| Crystal | Space group | Functional | Result |
|---|---|---|---|
| LiRbSbCl6 | P312 | r2SCAN+rVV10 | electrons per atom (filled shells, Rb 4p) 6.0; band centre from the valence band top (filled shells, Rb 4p) -9.89 eV; electrons per atom (filled shells, Sb 5s) 1.7; band centre from the valence band top (filled shells, Sb 5s) -8.84 eV; electrons per atom (filled shells, Sb 5p) 2.0; electrons per atom (filled shells, Cl 3p) 5.5 |
| FeMgGeO4 | Imma | r2SCAN+U | electrons per atom (filled shells, O 2p) 5.2; band centre from the valence band top (filled shells, O 2p) -4.30 eV |
| LiInSnO4 | Imma | r2SCAN | electrons per atom (filled shells, In 5s) 0.6; band centre from the valence band top (filled shells, In 5s) -4.24 eV; electrons per atom (filled shells, In 5p) 0.7; band centre from the valence band top (filled shells, In 5p) -2.56 eV; electrons per atom (filled shells, Sn 5s) 0.7; band centre from the valence band top (filled shells, Sn 5s) -5.71 eV |
| Pu3CdRb2O12 | P-1 | r2SCAN+U | electrons per atom (filled shells, Rb 4p) 6.0; band centre from the valence band top (filled shells, Rb 4p) -9.97 eV; electrons per atom (filled shells, Cd 4d) 9.9; band centre from the valence band top (filled shells, Cd 4d) -6.97 eV; electrons per atom (filled shells, Pu 6d) 1.6; band centre from the valence band top (filled shells, Pu 6d) -3.73 eV |
| Na2SrZn2S4 | C2/m | r2SCAN | electrons per atom (filled shells, Zn 3d) 10; band centre from the valence band top (filled shells, Zn 3d) -6.10 eV; electrons per atom (filled shells, S 3p) 5.3; band centre from the valence band top (filled shells, S 3p) -1.71 eV |
| Ni4TiHf2Sb4 | I-42m | r2SCAN | electrons per atom (filled shells, Hf 5d) 3.2; band centre from the valence band top (filled shells, Hf 5d) -2.73 eV; electrons per atom (filled shells, Ti 3d) 2.9; band centre from the valence band top (filled shells, Ti 3d) -1.80 eV; electrons per atom (filled shells, Ni 3d) 8.9; band centre from the valence band top (filled shells, Ni 3d) -2.15 eV |
| IrZnSr2O6 | P-1 | r2SCAN | electrons per atom (filled shells, Zn 3d) 9.9; band centre from the valence band top (filled shells, Zn 3d) -5.03 eV; electrons per atom (filled shells, Ir 5d) 6.0; band centre from the valence band top (filled shells, Ir 5d) -5.23 eV; electrons per atom (filled shells, O 2p) 5.1; band centre from the valence band top (filled shells, O 2p) -2.97 eV |
| C10H5FO3 | P-1 | r2SCAN+rVV10 | electrons per atom (filled shells, C 2p) 2.5; band centre from the valence band top (filled shells, C 2p) -4.95 eV; electrons per atom (filled shells, H 1s) 0.7; band centre from the valence band top (filled shells, H 1s) -5.72 eV; electrons per atom (filled shells, O 2p) 4.4; band centre from the valence band top (filled shells, O 2p) -3.89 eV |
| Mn2Fe3SbP6O24 | R3 | r2SCAN+U | electrons per atom (filled shells, Mn 3d) 5.1; band centre from the valence band top (filled shells, Mn 3d) -2.09 eV; electrons per atom (filled shells, Fe 3d) 5.6; band centre from the valence band top (filled shells, Fe 3d) -6.09 eV; electrons per atom (filled shells, Sb 5s) 0.7; band centre from the valence band top (filled shells, Sb 5s) -10.91 eV |
| InRu5Zr2Si2 | P4/mbm | r2SCAN | electrons per atom (filled shells, In 5p) 2.2; band centre from the Fermi level (filled shells, In 5p) -3.04 eV; electrons per atom (filled shells, Si 3p) 2.6; band centre from the Fermi level (filled shells, Si 3p) -4.43 eV |
| Hf2CSb | R-3m | r2SCAN | electrons per atom (filled shells, Hf 5d) 3.0; electrons per atom (filled shells, C 2p) 3.4; band centre from the Fermi level (filled shells, C 2p) -3.87 eV; electrons per atom (filled shells, Sb 5s) 1.6; band centre from the Fermi level (filled shells, Sb 5s) -10.01 eV; electrons per atom (filled shells, Sb 5p) 3.6 |
| Al5GaSr3Ba2 | P-6m2 | r2SCAN | electrons per atom (filled shells, Ba 5p) 5.9; band centre from the Fermi level (filled shells, Ba 5p) -14.20 eV; electrons per atom (filled shells, Ga 4s) 1.7; band centre from the Fermi level (filled shells, Ga 4s) -5.27 eV; electrons per atom (filled shells, Ga 4p) 3.3; band centre from the Fermi level (filled shells, Ga 4p) -0.56 eV |
| Mn3F8 | Cc | r2SCAN+U+rVV10 | electrons per atom (filled shells, Mn 3d) 4.9; band centre from the valence band top (filled shells, Mn 3d) -3.38 eV; electrons per atom (filled shells, F 2p) 5.6; band centre from the valence band top (filled shells, F 2p) -4.23 eV |
| La4PtCu3 | Pmm2 | r2SCAN | electrons per atom (filled shells, La 5d) 2.3; band centre from the Fermi level (filled shells, La 5d) -1.90 eV; electrons per atom (filled shells, La 4f) 0.2; band centre from the Fermi level (filled shells, La 4f) -1.84 eV; electrons per atom (filled shells, Pt 5d) 8.9; band centre from the Fermi level (filled shells, Pt 5d) -3.51 eV |
| Al9Ru5Y2 | I4/mmm | r2SCAN | electrons per atom (filled shells, Y 4d) 2.4; band centre from the Fermi level (filled shells, Y 4d) -2.74 eV; electrons per atom (filled shells, Ru 4d) 7.6; band centre from the Fermi level (filled shells, Ru 4d) -2.67 eV; electrons per atom (filled shells, Al 3p) 2.1; band centre from the Fermi level (filled shells, Al 3p) -3.67 eV |
| Zr4Nb2Al3C3 | C2/c | r2SCAN | electrons per atom (filled shells, Zr 4d) 2.9; band centre from the Fermi level (filled shells, Zr 4d) -2.49 eV; electrons per atom (filled shells, Nb 4d) 4.1; band centre from the Fermi level (filled shells, Nb 4d) -2.72 eV; electrons per atom (filled shells, Al 3p) 2.2; band centre from the Fermi level (filled shells, Al 3p) -2.32 eV |